First-principles data

HSEsol predicts that ordered Sr0.25Ca1.75SnSe4 (C2/m) has a D_calc of 4.39 g/cc and a decomposition energy (negative if stable) of 48 meV/atom. DFT (r2SCAN) gives Cd16ReSi15N32 (P1) (remark: the magnetic order is undecided) a magnetization M of 0.0 μB per atom. DFT (r2SCAN) gives the (1 0 1) surface of FeCo5Ga2 (I4/mmm) a vacuum work function of 4.3 eV. DFT (r2SCAN) predicts that ZnBe2S3 (Fdd2) has a D_calc of 3.11 g/cc, a decomposition energy (negative if stable) of 19 meV/atom and a cohesion energy of 4.11 eV/atom. DFT (LDA) gives KZr5Te10 (P-1) a magnetization M of 0.0 μB per atom. r²SCAN+rVV10 gives BaGaAlSe4 (P4/nbm) a m_h* along the lightest direction of 0.99 m0, a largest principal effective mass of holes of 1.20 m0, a splitting between the spin-up and spin-down valence band maxima of 0.00 eV and a vertical energy spacing from the valence band edge to the next band below of 0.00 eV. DFT (r2SCAN) predicts that Hf3B4 (Immm) has an atomic volume of 12 Å^3/atom. DFT (r2SCAN) gives La3AuN (Pnma) an enthalpy of formation of -1.0 eV/atom. DFT (r2SCAN) gives the (1 0 2) surface of Fe2Pt (I4/mmm) a surface energy σ of 2.1 J/m². DFT (r2SCAN) gives B2 TiCo (Pm-3m) an elongation of the Wulff shape of 1, a degree of flatness of the equilibrium particle shape of 1, an average surface energy γ_avg of the Wulff particle of 2.34 J/m², a formation energy E_f of 5 nm NPs of -0.155 eV/atom and a sphericity Ψ of the equilibrium particle shape of 0.93. the study of a defect (r²SCAN, against HSE06's band edges, with one trapped carrier's self-interaction removed) gives a lead atom occupying a bismuth lattice site (PbBi) in Bi2SiO5 (bismuth metasilicate) (Cmc21) a dopant formation energy at mid-gap of 0.32 eV. HSE06 with spin-orbit coupling gives Cs3TlBi2 (Ibam) a minimum direct gap minus fundamental gap from HSE06 with spin-orbit coupling of 0.05 eV and a HSE06 band gap reduction due to spin-orbit coupling of 0.51 eV. DFT (r2SCAN) gives NbVSi4 (P2) a K_0 of 184 GPa. DFT (r2SCAN) gives the (2 0 -1) surface of Sc2Zr (C2/m) (slab: large) an O adsorption energy (r2SCAN) of -3.99 eV. an optimally tuned hybrid (PBE-based, with a spin-orbit correction) gives Cs2ZrO3 (cesium zirconate) (Cmcm) an excess of the minimum direct energy gap over E_g as predicted by the optimally tuned hybrid of 0.00 eV. r²SCANh gives ordered BeGe0.875Si0.125As0.5P1.5 (P1) a calculated E_gap of 1.5 eV.